DFT results

r²SCAN predicts that BeGa₂O₄ [Fd3̄m] has an energy of formation of -2.24 eV per atom.